HCOO adsorbate on the Mo(110) slab with a pre-existing adlayer of 2.3 Cp rings/nm², lateral cell area: 1.75 nm² by r2SCAN+rVV10//rev-vdW-DF2 (remark: the same calculation in rev-vdW-DF2 missed its lab check on clean surfaces; the clean surface's cell may differ in width) → ΔE$_{ads}$ relative to the clean surface (positive = weaker adsorption) -0.11 eV
adsorbed HCl on Rh(111) with preadsorbed Cl at 7.0 atoms/nm², lateral cell area: 1.01 nm² by r2SCAN+rVV10//rev-vdW-DF2 (remark: the same calculation in rev-vdW-DF2 missed its lab check on clean surfaces; the slab's lower magnetic state isn't used; it binds differently on the clean surface) → ΔE$_{ads}$ relative to the clean surface (positive = weaker adsorption) 0.19 eV
Al(CH3CH(CH2)CH3)3 adsorbed on Al/Ni-terminated NiAl(110) precovered with 7.3 CO per nm², lateral cell area: 1.64 nm² by rev-vdW-DF2 (remark: this method missed its lab check on clean surfaces; it may split as it lands; an adsorbed state may be short-lived; it binds differently on the clean surface) → ΔE$_{ads}$ relative to the clean surface (positive = weaker adsorption) 0.58 eV
C6H6 adsorbed on Si-terminated C54-TiSi2(111) precovered with 17.6 Si per nm², 1.82 nm² cell by RPBE//rev-vdW-DF2 (remark: the same calculation in rev-vdW-DF2 missed its lab check on clean surfaces; the layer is metastable; the clean surface's cell may differ in width) → ΔE$_{ads}$ relative to the clean surface (positive = weaker adsorption) 0.00 eV
CH adsorbed on Si-terminated tetragonal MoSi2(112) precovered with 7.3 Si per nm², 1.24 nm² cell by optB88-vdW//rev-vdW-DF2 (remark: the same calculation in rev-vdW-DF2 missed its lab check on clean surfaces; the surface itself rearranges; the search may have missed a lower arrangement of the layer) → ΔE$_{ads}$ relative to the clean surface (positive = weaker adsorption) 0.30 eV
adsorbed H$_2$ on Ru(0001) with preadsorbed O at 11.8 atoms/nm², lateral cell area: 1.02 nm² by r2SCAN+rVV10//rev-vdW-DF2 (remark: the same calculation in rev-vdW-DF2 missed its lab check on clean surfaces; a stray imaginary mode, so a lower structure may lie near; it may split as it lands; it binds differently on the clean surface) → ΔE$_{ads}$ relative to the clean surface (positive = weaker adsorption) 0.61 eV
atomic N adsorbed on Co/Si-terminated CoSi(100) precovered with 9.4 SiCl per nm², lateral cell area: 1.17 nm² by r2SCAN+rVV10//rev-vdW-DF2 (remark: the same calculation in rev-vdW-DF2 missed its lab check on clean surfaces; the energy of spin polarization is rev-vdW-DF2's; the slab's lower magnetic state isn't used) → ΔE$_{ads}$ relative to the clean surface (positive = weaker adsorption) 0.79 eV
Al(CH$_3$)$_2$Cl(ads) on θ-CuAl$_2$(001) (Al-term., 6.8 CH$_3$/nm² preadsorbed), lateral cell area: 1.46 nm² by r2SCAN+rVV10//rev-vdW-DF2 (remark: the same calculation in rev-vdW-DF2 missed its lab check on clean surfaces; the surface itself rearranges; it binds differently on the clean surface) → ΔE$_{ads}$ relative to the clean surface (positive = weaker adsorption) 0.83 eV
Si$_3$H$_8$ on Si-terminated TaSi$_2$(10$\bar{1}$2) with 9.2 Cl atoms per nm² preadsorbed, lateral cell area: 1.53 nm² by rev-vdW-DF2 (remark: this method missed its lab check on clean surfaces; the surface itself rearranges; it may split as it lands; an adsorbed state may be short-lived; may include a further rebuilding of the surface; the layer is metastable; it binds differently on the clean surface) → ΔE$_{ads}$ relative to the clean surface (positive = weaker adsorption) 0.76 eV
SiH$_3$SiHSiH$_3$ on Si-terminated CoSi$_2$(111) with 6.3 preadsorbed CH$_2$CHCH$_2$ per nm², lateral cell area: 1.12 nm² by r2SCAN+rVV10//rev-vdW-DF2 (remark: the same calculation in rev-vdW-DF2 missed its lab check on clean surfaces; the surface itself rearranges; an adsorbed state may be short-lived; a bond is so stretched that an adsorbate may be little more than its pieces; the search may have missed a lower arrangement of the layer; it binds differently on the clean surface) → ΔE$_{ads}$ relative to the clean surface (positive = weaker adsorption) 3.01 eV
atomic Cl adsorbed on Ni/Si-terminated NiSi(111) precovered with 1.9 (Cp) per nm², lateral cell area: 1.54 nm² by r2SCAN+rVV10//rev-vdW-DF2 (remark: the same calculation in rev-vdW-DF2 missed its lab check on clean surfaces; the clean surface's cell may differ in width) → ΔE$_{ads}$ relative to the clean surface (positive = weaker adsorption) -0.14 eV
Ir(EtCp)(cod) adsorbed on Ir(111) precovered with 5.6 NH per nm², 1.61 nm² cell, cod: 1,5-cyclooctadiene by rev-vdW-DF2 (remark: this method missed its lab check on clean surfaces; the layer has a lower arrangement that the search missed; the search may have missed a lower arrangement of the layer; it binds differently on the clean surface) → ΔE$_{ads}$ relative to the clean surface (positive = weaker adsorption) 0.21 eV